Calculated properties

compound & symmetry & case & method & remark & result \\
\hline
Cl-covered Si(001)-2×1 with rebonded SB steps & - & reaction GeH4(g) + Cl* → GeH3* + HCl(g) (exchange with a surface group; the two bonds swap partners) at a surface Si atom that is rebonded to a step, cell cross-section 4.73 nm² parallel to the surface & transition-state theory on ωB97M-V//r²SCAN+rVV10 with a CCSD(T) cluster correction & not checked against measurements & log10 of the rate of crossing the barrier in s⁻¹ (from the gas at 1 Torr, per free site, 400 °C) -9.3; log10 of the rate of crossing the barrier in s⁻¹ (from the gas at 1 Torr, per free site, 600 °C) -6.3; log10 of the rate of crossing the barrier in s⁻¹ (from the gas at 1 Torr, per free site, 800 °C) -4.4; log10 of the rate of crossing the barrier in s⁻¹ (from the gas at 1 Torr, per free site, 1000 °C) -3.0; log10 of the rate constant of crossing the barrier in s⁻¹ (from the adsorbed state, 400 °C) -1.8; log10 of the rate constant of crossing the barrier in s⁻¹ (from the adsorbed state, 600 °C) 1.5 \\
H interstitial in an amorphous In-Ga mixed oxide (In:Ga = 2:1 by moles of metal) & - & average over samples & DD-PBE0 + transition-state theory with r²SCAN prefactors & a learned potential made the glass; the activation energy is too high, to judge by measurements & activation energy of the defect's diffusivity (charge +1, 100 to 400 °C) 1.31 eV \\
gas-phase dipolar dissociation e⁻ + SeI → Se⁺ + I⁻ + e⁻ & - & - & r²SCAN-D4//ωB97X-D3(BJ) & not checked against measurements & thermochemical threshold energy at 0 K 8.93 eV \\
Al2O3 & R-3c & slip by 1/3[20-2-1] on (01-12), between atomic planes 1.35 Å apart & LDA on r²SCAN geometries & not checked against measurements & unstable stacking fault energy (relaxed only along the normal) 4568 mJ/m² \\